KCuAlF6 [Pnma] | DFT-HSE06 | computed band gap: 4.8 eV
RbCaCuCl4 [P21/m] | DFT-HSE06 | computed band gap: 4.5 eV
Y3In3USe8 [R-3m] | DFT-HSE06 | computed band gap: 1.1 eV
AgZrTiS4 [Imm2] | DFT-r2SCAN | computed band gap: 0.0 eV
Pb3O5 [Cmce] | DFT-HSE06 | computed band gap: 1.9 eV
SrHf(BO3)2 [R-3] | DFT-HSE06 | computed band gap: 7.1 eV
Li3ScIn2O6 [C2/m] | DFT-HSE06 | computed band gap: 4.6 eV
Hf2TaN4 [Fd-3m] | DFT-r2SCAN | computed band gap: 0.0 eV